DFT results

formula; symmetry; theory; r2SCAN gap with the coupling [eV]
Ca2GeTe3; Immm; r2SCAN + SOC; 1.27